Relaxed structures from a DFT study of an O vacancy near the interface of amorphous ZrO2 on amorphous Al2O3

They can include metastable forms and reference structures, such as a clean host or a free molecule. Learned potentials proposed many of the starting structures, and made any amorphous part.

A periodic cell (Al52O157Zr40), relaxed in r2SCAN:
249
Lattice="11 0 0 0 11 0 0 0 23.5601" pbc="T T T"
O 0.703 4.496 0.135
Al 3.282 7.126 0.066
Zr 0.021 6.545 0.162
Zr 4.621 2.245 0.419
Zr 1.106 9.453 0.37
O 9.608 3.081 0.508
O 3.729 5.399 0.538
O 7.078 7.229 0.52
O 2.306 0.138 0.565
Zr 8.123 1.781 0.814
Zr 4.476 9.971 1.023
O 10.089 8.272 1.055
Zr 8.033 8.895 1.066
O 1.664 7.542 1.264
O 4.375 7.763 1.399
O 8.591 10.925 1.416
O 7.441 4.962 1.595
O 0.85 1.928 1.659
O 6.305 9.804 1.752
Zr 5.354 5.78 1.868
O 4.34 1.064 1.986
O 5.001 3.663 1.998
O 10.223 5.848 2.113
Zr 0.002 3.792 2.157
O 0.768 9.791 2.39
O 6.96 1.611 2.584
O 3.339 9.861 2.698
Zr 2.086 0.584 2.76
O 1.62 4.306 3.068
Zr 10.653 8.034 3.06
O 8.498 8.932 3.12
Zr 2.976 7.919 3.236
Zr 8.288 5.328 3.404
O 3.942 6.134 3.363
O 6.653 6.691 3.373
Zr 7.419 10.776 3.437
Zr 5.183 2.383 3.59
O 9.494 3.581 3.573
O 1.265 7.033 3.902
O 3.301 1.589 4.113
O 9.066 0.709 4.22
O 6.947 3.915 4.224
O 9.398 6.947 4.397
O 0.986 0.734 4.468
O 6.068 9.571 4.465
Zr 2.653 5.002 4.603
O 4.403 3.914 4.695
Zr 7.464 7.941 4.88
Zr 8.361 2.491 5.034
O 10.93 8.951 4.963
O 6.485 1.44 5.148
O 3.44 8.393 5.142
Zr 10.421 10.818 5.534
O 1.814 3.403 5.646
O 7.526 5.974 5.71
O 8.504 9.625 5.672
Zr 2.346 1.413 5.974
Zr 5.821 4.76 5.986
Zr 10.893 7.149 6.083
Zr 4.776 9.451 6.148
O 1.596 5.927 6.173
O 4.161 0.422 6.29
O 10.052 1.962 6.286
O 10.19 5.169 6.296
O 4.16 5.921 6.452
O 7.718 3.452 6.724
O 6.501 8.311 6.666
O 1.316 10.862 6.783
O 4.868 3.265 7.193
Zr 0.743 4.13 7.22
Zr 5.772 1.427 7.427
O 1.103 8.096 7.463
O 7.804 0.808 7.635
Zr 8.495 5.244 7.55
Zr 7.824 9.693 7.589
O 9.946 10.461 7.595
Zr 2.881 6.912 7.689
O 9.385 7.319 7.663
O 1.586 2.332 7.92
O 5.836 10.369 7.93
O 6.43 5.308 7.978
O 3.763 8.757 7.971
Zr 9.57 1.62 8.263
O 10.018 3.742 8.441
Zr 0.77 9.88 8.468
O 1.542 5.464 8.556
O 4.003 1.02 8.886
Zr 5.107 4.229 9.036
O 6.195 2.43 9.222
O 4.106 6.075 9.433
O 0.028 0.755 9.536
O 8.413 9.293 9.504
Zr 4.334 10.064 9.543
O 8.607 5.593 9.585
Zr 2.27 1.79 9.789
O 3.224 3.662 9.783
O 2.216 10.441 9.84
Zr 9.49 7.456 9.924
O 8.948 2.179 10.14
O 0.078 8.729 10.063
O 5.81 8.512 10.164
O 2.309 7.43 10.301
Zr 2.135 5.354 10.503
Zr 9.62 4.064 10.634
O 0.833 3.731 10.661
O 5.859 10.973 10.687
Zr 5.659 1.91 11.121
O 5.62 4.068 11.076
O 10.674 6.082 11.108
Zr 4.505 7.289 11.091
Zr 7.308 9.631 11.202
Zr 10.21 0.86 11.479
O 3.737 1.623 11.459
O 3.708 9.139 11.47
O 8.479 7.863 11.614
Zr 1.589 8.971 11.586
O 1.315 1.454 11.77
O 8.239 0.353 11.955
O 8.27 4.477 12.162
O 3.271 5.927 12.212
O 6.197 6.579 12.221
O 10.197 2.739 12.29
Al 6.547 4.847 12.295
O 10.966 10.116 12.316
Al 0.906 3.189 12.387
Al 2.766 1.238 12.918
Al 10.799 6.3 12.884
O 6.502 2.132 12.953
O 1.162 7.473 13.035
Al 7.576 7.365 13.136
O 0.712 4.804 13.233
O 6.978 9.114 13.178
O 2.136 10.481 13.402
Al 8.139 1.354 13.539
O 2.251 2.917 13.557
O 9.133 6.337 13.702
O 4.277 0.647 13.821
Al 2.764 6.603 13.813
O 9.836 0.747 13.882
O 6.644 4.639 14.059
O 3.579 8.198 14.136
Al 0.344 10.68 14.078
Al 8.433 4.573 14.153
Al 5.644 1.543 14.411
Al 3.605 10.022 14.42
O 8.675 2.841 14.479
O 7.045 0.478 14.733
O 4.405 5.877 14.673
Al 6.873 9.706 14.85
Al 1.556 4.101 14.863
O 6.791 7.328 14.92
O 0.877 1.209 15.08
Al 10.247 2.133 15.112
Al 4.925 7.545 15.185
Al 5.42 4.625 15.313
O 1.979 5.854 15.28
O 10.865 9.638 15.427
O 10.863 3.847 15.519
O 5.202 9.487 15.451
O 5.234 2.827 15.567
O 8.255 9.184 15.816
O 3.073 10.789 15.941
O 8.455 5.226 15.976
Al 8.224 7.325 16.096
Al 2.206 1.33 16.225
O 2.415 3.187 16.179
O 10.003 7.101 16.403
O 9.662 1.214 16.514
Al 9.361 10.404 16.541
Al 10.274 5.221 16.621
Al 0.142 8.44 16.731
O 4.259 7.372 16.856
Al 2.325 6.302 17.026
O 5.863 4.903 17.062
Al 4.337 10.292 17.175
Al 5.512 2.397 17.331
O 5.29 0.725 17.438
O 7.258 2.845 17.518
Al 7.652 4.655 17.493
O 0.744 5.587 17.561
Al 8.512 1.64 17.745
O 7.343 7.172 17.669
O 10.352 9.681 17.833
O 8.025 10.962 17.799
O 2.486 1.522 17.934
Al 2.547 3.37 17.969
Al 5.592 7.618 18
O 9.61 4.389 18.115
O 3.207 5.159 18.088
O 5.529 9.34 18.2
O 2.935 10.017 18.358
O 4.417 3.145 18.588
Al 4.919 4.961 18.646
Al 2.092 8.567 18.797
Al 6.892 10.223 18.888
O 1.154 3.537 19.117
Al 0.144 5.045 19.217
O 7.606 5.104 19.233
O 9.115 2.054 19.319
Al 2.656 0.466 19.432
O 5.311 6.575 19.359
Al 10.687 10.355 19.435
Al 7.992 6.952 19.451
O 0.837 0.622 19.735
O 9.719 6.847 19.67
O 7.652 8.834 19.701
Al 8.806 3.833 19.772
O 0.683 8.963 19.845
O 3.032 7.896 20.136
O 1.104 6.22 20.188
O 6.681 0.415 20.262
Al 0.977 2.298 20.378
O 2.729 1.98 20.457
O 5.33 4.424 20.455
Al 3.957 3.195 20.578
Al 10.994 7.54 20.609
O 9.434 10.777 20.576
Al 8.243 1.271 20.711
O 10.247 4.225 20.736
O 3.735 10.617 20.725
Al 2.682 6.298 20.995
O 7.82 3.039 21.053
Al 5.698 6.073 21.183
O 7.25 6.941 21.177
O 2.964 4.511 21.337
Al 5.253 0.273 21.431
Al 7.223 8.68 21.405
Al 3.934 8.865 21.354
O 5.049 2.211 21.589
O 5.635 9.351 21.692
Al 6.359 3.454 21.844
O 4.302 6.944 21.929
O 0.424 2.394 22.088
O 0.045 8.063 22.311
Al 9.494 10.615 22.327
O 8.426 0.997 22.486
Al 10.324 3.839 22.544
O 6.351 5.061 22.605
O 8.373 9.277 22.6
O 1.934 6.34 22.653
O 9.391 5.49 22.941
O 3.087 8.917 23.022
Al 2.469 4.537 23.108
O 0.03 10.948 23.08
O 5.08 0.345 23.212
O 2.738 2.765 23.43
Al 1.247 1.52 23.484
O 6.566 2.695 23.502
Al 7.726 5.689 23.522

A periodic cell (Al52O157Zr40, charge +1, net moment 1 μB), relaxed in r2SCAN:
249
Lattice="11 0 0 0 11 0 0 0 23.5601" pbc="T T T"
O 0.72 4.482 0.137
Al 3.288 7.115 0.078
Zr 0.036 6.533 0.173
Zr 4.63 2.22 0.427
O 7.114 7.265 0.445
Zr 1.126 9.444 0.385
O 9.63 3.072 0.509
O 3.734 5.387 0.547
O 2.326 0.124 0.574
Zr 8.143 1.776 0.838
Zr 4.496 9.956 1.048
O 10.113 8.269 1.061
Zr 8.055 8.908 1.083
O 1.688 7.532 1.26
O 4.393 7.749 1.408
O 8.626 10.925 1.403
O 7.445 4.988 1.568
O 0.868 1.921 1.656
O 6.328 9.813 1.769
Zr 5.351 5.758 1.875
O 4.354 1.044 1.993
O 5.007 3.644 1.994
O 10.232 5.841 2.106
Zr 0.016 3.78 2.16
O 0.78 9.791 2.395
O 6.969 1.598 2.588
O 3.348 9.845 2.714
Zr 2.097 0.575 2.764
O 1.632 4.304 3.069
Zr 10.656 8.041 3.067
O 8.512 8.936 3.128
O 6.667 6.706 3.349
Zr 2.993 7.91 3.26
Zr 8.297 5.336 3.381
O 3.957 6.122 3.38
Zr 7.426 10.771 3.482
Zr 5.196 2.365 3.592
O 9.494 3.587 3.559
O 1.268 7.045 3.91
O 3.32 1.561 4.124
O 9.091 0.741 4.181
O 6.945 3.919 4.204
O 9.398 6.944 4.391
O 0.987 0.751 4.456
O 6.042 9.555 4.461
Zr 2.662 4.986 4.612
O 4.404 3.89 4.698
Zr 7.458 7.939 4.872
Zr 8.361 2.5 5.015
O 10.907 8.958 4.968
O 6.503 1.417 5.128
O 3.442 8.377 5.174
Zr 10.418 10.839 5.507
O 8.457 9.694 5.624
O 1.81 3.398 5.652
O 7.515 5.978 5.694
Zr 2.351 1.417 5.973
Zr 5.822 4.748 5.978
Zr 10.9 7.146 6.072
O 1.598 5.919 6.17
Zr 4.778 9.46 6.161
O 4.158 0.434 6.338
O 10.044 1.974 6.272
O 10.193 5.17 6.292
O 4.157 5.905 6.447
O 7.702 3.46 6.707
O 6.509 8.323 6.667
O 1.312 10.867 6.76
O 4.862 3.267 7.201
Zr 0.743 4.134 7.226
O 1.109 8.097 7.449
Zr 5.771 1.442 7.468
Zr 8.486 5.25 7.528
O 7.797 0.827 7.641
O 9.373 7.333 7.636
Zr 7.823 9.716 7.569
O 9.937 10.47 7.566
Zr 2.889 6.914 7.67
O 1.584 2.329 7.935
O 6.422 5.319 7.961
O 3.764 8.757 7.98
O 5.837 10.374 7.952
Zr 9.567 1.632 8.247
O 10.01 3.755 8.435
Zr 0.756 9.887 8.433
O 1.547 5.474 8.556
O 4.029 1.053 8.971
Zr 5.104 4.256 9.034
O 6.197 2.46 9.239
O 0.008 0.757 9.527
O 4.093 6.09 9.455
O 8.405 9.315 9.489
O 8.574 5.6 9.562
Zr 4.326 10.071 9.552
Zr 2.243 1.799 9.815
O 3.224 3.655 9.791
O 2.195 10.457 9.813
Zr 9.468 7.46 9.891
O 0.068 8.725 10.02
O 8.928 2.188 10.116
O 5.784 8.518 10.194
O 2.301 7.426 10.354
Zr 2.137 5.341 10.5
Zr 9.577 4.081 10.619
O 0.825 3.72 10.651
O 5.832 10.981 10.731
Zr 5.572 1.926 11.12
O 5.573 4.079 11.082
O 10.633 6.081 11.079
Zr 4.46 7.317 11.13
Zr 7.302 9.644 11.181
Zr 10.161 0.883 11.449
O 3.668 1.633 11.544
Zr 1.55 9.004 11.536
O 3.677 9.187 11.465
O 8.447 7.844 11.573
O 1.251 1.458 11.807
O 8.214 0.38 11.962
O 8.21 4.488 12.161
O 3.247 5.889 12.248
O 6.149 6.593 12.242
O 10.132 2.763 12.264
Al 6.487 4.86 12.298
O 10.886 10.105 12.278
Al 0.84 3.195 12.378
Al 10.75 6.324 12.85
Al 2.683 1.254 12.989
O 6.404 2.102 12.97
O 1.111 7.508 12.987
Al 7.563 7.364 13.11
O 0.627 4.811 13.198
O 7.028 9.119 13.157
O 2.081 10.451 13.359
Al 8.096 1.392 13.522
O 2.134 2.92 13.625
O 9.096 6.347 13.69
Al 2.671 6.661 13.771
O 9.841 0.789 13.877
O 4.129 0.675 13.981
O 3.646 8.149 14.004
Al 0.279 10.646 14.005
Al 8.373 4.584 14.132
O 6.573 4.661 14.065
Al 3.59 9.94 14.315
Al 5.579 1.519 14.469
O 8.649 2.859 14.474
O 7.047 0.503 14.737
Al 1.474 4.165 14.798
Al 6.897 9.736 14.8
O 4.28 5.894 14.922
O 6.774 7.313 14.905
O 0.898 1.138 15.133
Al 10.227 2.136 15.118
O 1.771 5.991 15.165
Al 4.931 7.571 15.188
O 5.228 9.511 15.308
Al 5.387 4.635 15.359
O 10.827 9.647 15.401
O 10.851 3.828 15.536
O 5.196 2.859 15.571
O 8.232 9.191 15.817
O 2.908 10.23 15.926
O 8.424 5.208 15.97
Al 8.175 7.317 16.08
Al 2.03 0.648 16.326
O 2.444 3.875 16.331
O 9.948 7.094 16.367
O 9.63 1.222 16.516
Al 9.293 10.431 16.547
Al 10.233 5.224 16.611
Al 0.019 8.446 16.679
Al 2.32 5.626 16.843
O 4.382 7.77 16.892
O 5.04 0.64 17.112
O 5.87 4.973 17.082
Al 4.38 9.982 17.08
Al 5.431 2.28 17.277
O 7.176 2.795 17.516
Al 7.626 4.608 17.483
O 0.697 5.712 17.565
O 7.396 7.218 17.697
O 2.415 1.482 17.757
Al 8.482 1.653 17.754
O 10.341 9.708 17.812
O 8.003 10.971 17.824
Al 2.564 3.26 17.996
O 9.606 4.366 18.092
Al 5.683 7.69 18.067
O 3.244 5.304 18.309
O 5.613 9.417 18.327
O 2.895 9.99 18.353
O 4.395 3.123 18.516
Al 4.957 4.987 18.668
Al 2.101 8.558 18.899
Al 7.016 10.18 19.012
O 1.135 3.544 19.059
Al 0.131 5.082 19.217
O 7.613 5.077 19.219
O 9.113 2.06 19.315
Al 2.683 0.44 19.416
O 5.409 6.608 19.39
Al 10.685 10.358 19.434
Al 8.022 6.905 19.468
O 0.862 0.616 19.694
O 9.759 6.751 19.66
Al 8.823 3.832 19.773
O 7.769 8.789 19.781
O 0.643 8.932 19.83
O 1.129 6.227 20.187
O 3.062 7.891 20.166
O 6.717 0.432 20.286
O 2.744 2.013 20.299
Al 0.963 2.317 20.344
O 5.335 4.413 20.427
Al 3.971 3.204 20.577
Al 10.988 7.503 20.634
O 9.455 10.802 20.579
Al 8.269 1.296 20.737
O 10.282 4.192 20.725
O 3.747 10.617 20.72
Al 2.709 6.264 20.985
O 7.839 3.054 21.065
Al 5.723 6.057 21.192
O 7.309 6.881 21.213
O 2.969 4.482 21.349
Al 5.275 0.259 21.434
Al 3.974 8.846 21.381
Al 7.268 8.616 21.477
O 5.046 2.2 21.577
O 5.678 9.334 21.66
Al 6.371 3.427 21.861
O 4.328 6.924 21.933
O 0.46 2.38 22.069
O 0.049 8.047 22.314
Al 9.518 10.629 22.341
O 8.463 1.016 22.497
Al 10.345 3.827 22.549
O 6.343 5.034 22.607
O 1.952 6.326 22.647
O 8.413 9.289 22.616
O 9.412 5.476 22.926
O 3.118 8.906 23.027
Al 2.48 4.522 23.117
O 0.068 10.943 23.066
O 5.084 0.317 23.208
O 2.755 2.742 23.418
Al 1.263 1.502 23.484
O 6.573 2.66 23.501
Al 7.736 5.704 23.485

A periodic cell (Al52O157Zr40, charge +1, net moment 1 μB), relaxed in r2SCAN:
249
Lattice="11 0 0 0 11 0 0 0 23.5601" pbc="T T T"
O 0.703 4.497 0.147
Al 3.268 7.133 0.101
Zr 0.017 6.545 0.186
Zr 4.617 2.244 0.43
Zr 1.088 9.461 0.384
O 9.604 3.087 0.512
O 3.727 5.402 0.547
O 7.088 7.227 0.529
O 2.292 0.139 0.576
Zr 8.119 1.785 0.831
Zr 8.026 8.908 1.048
O 10.081 8.279 1.054
Zr 4.468 9.978 1.055
O 1.663 7.546 1.275
O 4.371 7.768 1.422
O 8.604 10.927 1.389
O 7.434 4.952 1.61
O 0.842 1.934 1.66
O 6.308 9.817 1.754
Zr 5.345 5.779 1.889
O 4.336 1.056 1.994
O 4.991 3.656 2.007
O 10.209 5.851 2.112
Zr 10.996 3.789 2.166
O 0.744 9.801 2.395
O 6.954 1.596 2.59
O 3.318 9.859 2.723
Zr 2.071 0.587 2.767
O 1.614 4.313 3.065
Zr 10.624 8.051 3.065
O 8.483 8.928 3.11
Zr 2.957 7.917 3.261
Zr 8.281 5.323 3.417
O 3.925 6.131 3.373
O 6.634 6.682 3.383
Zr 7.412 10.761 3.461
Zr 5.178 2.369 3.593
O 9.487 3.584 3.58
O 1.232 7.051 3.915
O 3.291 1.586 4.115
O 9.069 0.719 4.197
O 6.936 3.902 4.226
O 9.378 6.948 4.4
O 0.975 0.738 4.472
O 6.037 9.548 4.457
Zr 2.654 4.982 4.608
O 4.398 3.897 4.699
Zr 7.446 7.932 4.877
Zr 8.351 2.485 5.029
O 10.895 8.956 4.971
O 6.484 1.417 5.146
O 3.415 8.366 5.176
Zr 10.405 10.827 5.525
O 1.798 3.389 5.642
O 8.456 9.662 5.642
O 7.515 5.962 5.706
Zr 2.342 1.405 5.976
Zr 5.814 4.745 5.985
Zr 10.89 7.139 6.066
Zr 4.765 9.439 6.149
O 1.586 5.912 6.163
O 4.158 0.41 6.281
O 10.039 1.96 6.285
O 10.176 5.164 6.293
O 4.149 5.901 6.441
O 7.704 3.442 6.724
O 6.494 8.299 6.666
O 1.309 10.855 6.781
O 4.855 3.249 7.192
Zr 0.725 4.12 7.21
Zr 5.761 1.412 7.418
Zr 8.481 5.237 7.545
O 1.091 8.083 7.454
O 7.789 0.799 7.637
Zr 7.814 9.685 7.579
O 9.93 10.45 7.581
Zr 2.874 6.902 7.664
O 9.364 7.32 7.657
O 1.571 2.325 7.917
O 5.824 10.355 7.929
O 6.415 5.297 7.976
O 3.753 8.742 7.977
Zr 9.55 1.615 8.256
O 10.002 3.736 8.439
Zr 0.753 9.866 8.449
O 1.528 5.458 8.544
O 3.979 0.999 8.871
Zr 5.095 4.215 9.031
O 6.177 2.413 9.219
O 4.088 6.062 9.422
O 0.009 0.743 9.525
O 8.405 9.294 9.502
Zr 4.319 10.051 9.539
O 8.588 5.582 9.583
Zr 2.261 1.777 9.773
O 3.21 3.648 9.777
O 2.196 10.418 9.841
Zr 9.473 7.447 9.908
O 8.924 2.17 10.136
O 0.064 8.717 10.054
O 5.799 8.495 10.166
O 2.295 7.415 10.314
Zr 2.121 5.337 10.481
Zr 9.601 4.055 10.625
O 0.812 3.721 10.652
O 5.848 10.958 10.682
Zr 5.662 1.896 11.115
O 5.611 4.051 11.075
O 10.653 6.07 11.098
Zr 4.49 7.273 11.077
Zr 7.297 9.621 11.193
O 3.737 1.612 11.447
Zr 10.195 0.844 11.457
O 3.695 9.125 11.475
O 8.457 7.848 11.601
Zr 1.575 8.967 11.558
O 1.306 1.438 11.757
O 8.231 0.34 11.961
O 8.259 4.472 12.174
O 3.263 5.9 12.207
O 6.171 6.558 12.232
O 10.179 2.712 12.283
Al 6.529 4.827 12.299
O 10.951 10.109 12.313
Al 0.887 3.168 12.369
Al 2.761 1.222 12.895
Al 10.772 6.283 12.868
O 6.506 2.123 12.958
O 1.137 7.453 13.031
Al 7.559 7.352 13.115
O 0.671 4.776 13.232
O 6.962 9.097 13.175
O 2.123 10.477 13.408
Al 8.14 1.345 13.54
O 2.239 2.899 13.543
O 9.111 6.337 13.709
O 4.279 0.622 13.802
Al 2.709 6.601 13.761
O 9.821 0.737 13.908
O 6.629 4.608 14.071
Al 8.421 4.566 14.146
O 3.55 8.172 14.135
Al 0.33 10.683 14.06
Al 5.643 1.52 14.392
Al 3.594 10.007 14.403
O 8.68 2.84 14.488
O 7.034 0.454 14.74
O 4.389 5.835 14.723
Al 1.547 4.07 14.832
Al 6.851 9.677 14.843
O 6.752 7.32 14.92
O 0.872 1.21 15.08
Al 10.246 2.137 15.12
O 1.977 5.819 15.23
Al 4.889 7.513 15.167
Al 5.413 4.57 15.325
O 10.845 9.643 15.411
O 5.177 9.444 15.465
O 5.24 2.758 15.608
O 10.88 3.856 15.559
O 8.232 9.174 15.83
O 3.096 10.803 15.933
O 8.462 5.223 15.983
Al 8.171 7.307 16.085
Al 2.209 1.335 16.203
O 2.427 3.187 16.173
O 9.955 7.105 16.404
O 9.677 1.229 16.533
Al 9.292 10.444 16.544
Al 10.316 5.263 16.624
Al 10.993 8.48 16.705
Al 2.527 6.143 16.915
O 4.101 7.325 16.863
O 5.856 4.907 17.058
Al 4.309 10.275 17.178
Al 5.551 2.319 17.363
O 7.276 2.856 17.512
Al 7.629 4.672 17.471
O 0.839 5.789 17.538
O 5.359 0.635 17.568
O 7.277 7.162 17.649
O 8.003 0.001 17.791
Al 8.535 1.667 17.76
O 10.31 9.702 17.831
O 2.543 1.497 17.912
Al 2.613 3.316 17.973
Al 5.515 7.566 17.997
O 9.727 4.473 18.146
O 3.267 5.068 18.084
O 5.446 9.277 18.189
O 2.87 10.012 18.341
O 4.481 3.085 18.606
Al 4.973 4.892 18.682
Al 6.774 10.293 18.822
Al 2.08 8.636 18.965
O 1.192 3.562 19.064
Al 0.215 5.079 19.191
O 7.627 5.113 19.2
O 9.137 2.097 19.323
Al 2.644 0.491 19.439
O 5.262 6.536 19.357
Al 7.965 7.005 19.422
Al 10.649 10.401 19.431
O 7.594 8.897 19.637
O 0.821 0.661 19.697
O 9.686 6.922 19.674
Al 8.852 3.882 19.778
O 0.631 8.996 19.87
O 6.659 0.457 20.25
O 1.117 6.283 20.175
O 3.051 7.913 20.183
O 2.71 2.01 20.44
Al 0.949 2.348 20.364
O 5.338 4.415 20.479
Al 3.954 3.198 20.623
Al 10.954 7.554 20.643
O 9.417 10.816 20.58
Al 8.23 1.301 20.709
O 10.316 4.237 20.731
O 3.723 10.627 20.71
Al 2.686 6.308 21.034
O 7.847 3.082 21.055
O 7.22 6.988 21.125
Al 5.699 6.082 21.201
O 2.955 4.523 21.345
Al 5.246 0.291 21.438
Al 7.223 8.731 21.353
Al 3.952 8.879 21.406
O 5.049 2.217 21.612
O 5.639 9.385 21.688
Al 6.378 3.46 21.861
O 4.306 6.951 21.95
O 0.422 2.397 22.086
O 0.053 8.068 22.331
Al 9.473 10.646 22.339
O 8.397 1.021 22.485
Al 10.33 3.844 22.555
O 6.381 5.079 22.598
O 8.371 9.284 22.573
O 1.929 6.343 22.67
O 9.394 5.492 22.933
O 3.088 8.923 23.042
Al 2.464 4.538 23.129
O 0.024 10.957 23.071
O 5.05 0.342 23.217
O 2.737 2.764 23.425
Al 1.238 1.52 23.486
O 6.561 2.705 23.514
Al 7.739 5.684 23.553

A periodic cell (Al52O157Zr40, charge +2), relaxed in r2SCAN:
249
Lattice="11 0 0 0 11 0 0 0 23.5601" pbc="T T T"
Al 3.27 7.123 0.123
O 0.716 4.483 0.176
Zr 0.025 6.533 0.216
Zr 4.627 2.21 0.434
O 7.114 7.258 0.432
Zr 1.108 9.448 0.385
O 2.316 0.123 0.587
O 9.611 3.062 0.56
O 3.73 5.393 0.56
Zr 8.129 1.75 0.838
Zr 8.046 8.91 1.05
O 10.093 8.261 1.066
Zr 4.488 9.955 1.073
O 1.685 7.531 1.282
O 4.384 7.748 1.441
O 8.645 10.906 1.353
O 7.417 4.979 1.597
O 0.865 1.924 1.674
O 6.33 9.814 1.768
Zr 5.327 5.751 1.913
O 4.35 1.029 2.002
O 4.99 3.63 2.004
O 10.216 5.835 2.128
Zr 0.016 3.774 2.204
O 0.754 9.792 2.402
O 6.964 1.569 2.59
O 3.331 9.839 2.743
Zr 2.081 0.567 2.78
O 1.632 4.312 3.085
Zr 10.623 8.062 3.081
O 8.488 8.927 3.117
Zr 2.962 7.906 3.286
Zr 8.288 5.325 3.404
O 3.931 6.118 3.4
O 6.642 6.69 3.373
Zr 7.414 10.744 3.503
Zr 5.186 2.344 3.593
O 9.495 3.592 3.601
O 1.224 7.065 3.93
O 3.301 1.564 4.126
O 9.083 0.733 4.182
O 6.937 3.898 4.21
O 9.372 6.946 4.406
O 0.977 0.738 4.479
O 6.016 9.53 4.462
Zr 2.669 4.967 4.639
O 4.405 3.873 4.698
Zr 7.437 7.922 4.878
Zr 8.352 2.488 5.026
O 10.872 8.961 4.988
O 6.494 1.397 5.141
O 3.41 8.334 5.215
Zr 10.399 10.838 5.524
O 8.419 9.702 5.622
O 1.798 3.381 5.66
O 7.503 5.958 5.703
Zr 2.345 1.401 5.985
Zr 5.819 4.721 5.978
Zr 10.88 7.134 6.07
O 1.571 5.903 6.166
Zr 4.763 9.433 6.165
O 4.158 0.404 6.301
O 10.024 1.962 6.293
O 10.162 5.161 6.304
O 4.131 5.862 6.447
O 7.678 3.444 6.717
O 6.495 8.297 6.674
O 1.304 10.857 6.789
O 4.839 3.234 7.188
Zr 0.711 4.119 7.218
Zr 5.759 1.411 7.431
Zr 8.463 5.242 7.546
O 1.082 8.082 7.452
Zr 2.865 6.902 7.649
Zr 7.809 9.685 7.578
O 9.919 10.445 7.58
O 7.782 0.801 7.661
O 9.344 7.327 7.656
O 1.543 2.321 7.931
O 5.819 10.35 7.946
O 6.398 5.296 7.973
O 3.744 8.737 7.993
Zr 9.546 1.611 8.265
O 9.982 3.738 8.45
Zr 0.74 9.862 8.445
O 1.5 5.474 8.55
O 3.976 1.007 8.899
Zr 5.064 4.222 9.011
O 6.167 2.43 9.222
O 4.056 6.068 9.424
O 10.994 0.735 9.537
O 8.384 9.289 9.511
Zr 4.307 10.054 9.548
O 8.569 5.588 9.585
Zr 2.237 1.775 9.781
O 3.181 3.65 9.768
O 2.18 10.418 9.848
Zr 9.455 7.452 9.91
O 0.049 8.71 10.05
O 8.921 2.173 10.148
O 5.776 8.499 10.184
O 2.274 7.418 10.348
Zr 2.108 5.338 10.477
Zr 9.584 4.064 10.616
O 0.789 3.738 10.665
O 5.823 10.961 10.708
Zr 5.618 1.905 11.103
O 5.553 4.068 11.064
O 10.615 6.07 11.121
Zr 4.447 7.285 11.082
Zr 7.278 9.621 11.196
Zr 10.175 0.861 11.466
O 3.697 1.629 11.46
O 3.674 9.135 11.496
O 8.442 7.839 11.616
Zr 1.553 8.987 11.552
O 1.271 1.456 11.774
O 8.21 0.343 11.956
O 8.197 4.485 12.167
O 3.227 5.921 12.242
O 10.152 2.748 12.302
Al 6.469 4.854 12.27
O 6.126 6.585 12.255
O 10.924 10.111 12.304
Al 0.863 3.191 12.383
Al 2.727 1.238 12.908
O 6.473 2.125 12.944
Al 10.742 6.295 12.883
Al 7.54 7.357 13.118
O 1.088 7.48 13.059
O 6.968 9.102 13.194
O 0.672 4.808 13.261
O 2.097 10.483 13.402
Al 8.108 1.349 13.519
O 2.209 2.917 13.56
O 4.24 0.641 13.813
O 9.081 6.313 13.754
Al 2.621 6.633 13.775
O 9.797 0.733 13.889
O 6.548 4.627 14.049
Al 8.344 4.533 14.068
Al 0.309 10.665 14.052
O 3.505 8.185 14.183
Al 5.611 1.533 14.387
Al 3.567 10.025 14.406
O 8.644 2.839 14.479
O 7.024 0.491 14.747
Al 1.522 4.094 14.846
O 4.27 5.883 14.798
Al 6.876 9.728 14.842
O 6.769 7.281 14.917
O 0.839 1.194 15.084
Al 10.214 2.108 15.095
Al 4.947 7.573 15.114
Al 5.309 4.583 15.274
O 1.863 5.868 15.325
O 5.198 9.481 15.416
O 10.849 9.604 15.402
O 10.839 3.845 15.545
O 5.162 2.803 15.555
O 8.254 9.151 15.816
O 3.061 10.78 15.944
O 8.372 5.16 16.009
Al 8.216 7.305 16.055
Al 2.172 1.314 16.217
O 2.366 3.186 16.174
O 10.037 7.005 16.404
O 9.623 1.211 16.507
Al 10.116 5.173 16.506
Al 9.351 10.398 16.543
Al 0.104 8.414 16.68
Al 2.783 6.463 16.755
O 4.328 7.419 16.831
O 5.693 4.916 17.04
Al 4.331 10.297 17.172
Al 5.434 2.403 17.319
Al 7.404 4.703 17.431
O 1.618 7.735 17.386
O 5.255 0.737 17.476
O 7.187 2.878 17.475
O 7.356 7.116 17.646
Al 8.427 1.639 17.695
O 10.367 9.646 17.813
O 8.008 10.949 17.787
O 2.446 1.516 17.929
Al 2.514 3.35 17.956
O 3.059 5.215 17.971
Al 5.647 7.634 18.012
O 10.109 4.667 18.152
O 5.549 9.347 18.174
O 2.943 10.011 18.361
O 4.32 3.188 18.552
Al 4.76 4.984 18.64
Al 2.127 8.591 18.897
Al 6.896 10.219 18.905
O 7.768 5.078 19.104
O 9.088 2.12 19.232
O 1.24 3.6 19.21
O 5.262 6.56 19.314
Al 2.678 0.457 19.438
Al 8.062 6.955 19.436
Al 10.692 10.372 19.414
Al 0.157 5.01 19.518
O 0.848 0.633 19.73
O 7.674 8.818 19.672
Al 8.814 3.821 19.793
O 9.752 6.875 19.798
O 0.694 8.993 19.854
O 6.689 0.424 20.248
O 1.161 6.28 20.162
O 3.067 7.901 20.179
Al 1.031 2.276 20.419
O 5.326 4.423 20.396
O 2.766 1.952 20.469
O 9.441 10.824 20.544
Al 3.963 3.192 20.611
Al 8.248 1.282 20.687
Al 0.036 7.596 20.676
O 3.753 10.6 20.729
O 10.22 4.197 20.816
O 7.804 3.04 21.02
Al 2.723 6.313 21.055
O 7.242 6.903 21.091
Al 5.696 6.046 21.181
Al 5.272 0.258 21.44
O 2.975 4.512 21.351
Al 7.257 8.641 21.399
Al 3.969 8.863 21.401
O 5.068 2.207 21.593
O 5.678 9.339 21.661
Al 6.378 3.422 21.879
O 4.323 6.923 21.945
O 0.448 2.401 22.108
Al 9.504 10.647 22.32
O 0.112 8.083 22.363
O 8.441 1.032 22.462
Al 10.332 3.816 22.634
O 6.375 5.044 22.575
O 8.418 9.274 22.558
O 1.935 6.321 22.673
O 9.404 5.473 22.968
O 3.116 8.902 23.048
Al 2.476 4.523 23.141
O 0.058 10.952 23.057
O 5.079 0.311 23.216
O 2.756 2.749 23.429
Al 1.262 1.502 23.505
O 6.571 2.677 23.519
Al 7.728 5.684 23.532
